DFT results

Cu3Au-type VPt3, As dopant on a vanadium site, 25% As substitution | r2SCAN+SOC | density of states within about 0.4 eV of the Fermi energy: 0.859 states/eV per atom | net magnetic moment of the simulation cell (spin only): 4.816 μ_B | largest single-site spin moment (m_max): 1.696 μ_B | largest single-atom μ_orb (magnitude): 0.053 μ_B
SnI2O6F2 [P21], sheet, 1 layer | rVV10 | E_vac − E_VBM: 7.5 eV
copper(I) tetracyanoborate [P-43m], F dopant on a C site, substitution level 1/16 | HISS (remark: doubtful: this method may have relaxed the cell to another structure than the given one) | theoretical largest E_g near the Fermi energy: 2.451 eV | theoretical HOMO-LUMO gap: 2.451 eV | largest single-site spin moment (m_max): 0.889 μ_B
Sc5CoAg4 [P4/mmm], (110) surface, 6.9 Å thick layer | DFT-r2SCAN | mean nearest-neighbor separation: 2.797 angstrom | distance between the top and bottom atomic planes of the slab: 4.937 angstrom | minimum interatomic distance: 2.547 angstrom
Mn3Fe4Co [Pmm2] | DFT-PBEsol (remark: doubtful) | enthalpy of mixing ΔH_mix from the Pmm2 end members Mn3Fe5 and Mn3Co5: 0.737 meV atom⁻¹ | isotropic Poisson ratio (VRH): 0.231 | polycrystalline P-wave velocity: 7.457 km s⁻¹ | isotropic aggregate V_S: 4.410 km s⁻¹ | Debye temperature from elastic constants: 674.4 K
CdZnSeTe [P1], neutral Zn-site vacancy (site 2 of 4), 32-atom supercell, referenced to the pure elements | DFT-PBEsol | defect formation enthalpy ΔH_f: 2.6 eV
Ir4Sb3AsTe4 [P1] | DFT-PBEsol (remark: doubtful: two programs disagree under PBEsol) | ΔE_f: -0.4 eV/atom
silicon dioxide [P6_322], H dopant on an O site (site 1 of 2), substitution level 1/24 | DFT-PBEsol | net magnetic moment of the simulation cell (spin only): 1.002 μ_B | largest single-site spin moment (m_max): 0.190 μ_B
Rh2PdZn3 [P4/mmm], (101) surface, 11.3 Å thick layer | PET-MAD-S 1.6 (machine-learned potential) | E_surf: 1.9 J m⁻²
manganese disulfide [P-3m1], atomically thin sheet, 3-layer slab | DFT-HSE06 | magnetic moment: 1.0 μ_B/atom
Sc13Cu11B2O26 [P1], dopants on nearby sites | PET-OMAD-S (machine-learned potential) (remark: doubtful: the cells may differ in a second way, such as a distortion that only some of them made, so their differences needn't come from the stated change) | pair interaction energy E_int (negative values indicate attraction): -0.622 eV
tricopper silicide [C2/m] | DFT-PBEsol | density of states within about 0.4 eV of the Fermi energy: 0.307 states/eV per atom
NbCl2I2 [Immm], neutral I-on-Cl antisite, 40-atom cell, from the pure elements | r2SCAN+rVV10 | defect formation enthalpy ΔH_f: 1.1 eV
GdCd2 [P6/mmm] | SevenNet-0 (machine-learned potential) | volume per atom: 25 Å³/atom
MoCoP [Pnma], (100) surface, 11.5 Å thick layer | TASK | WF: 4.7 eV
SrSnS2 [P2_1/m], (010) surface, 4.1 Å thick layer | EV93 | theoretical minimum direct energy gap: 2.026 eV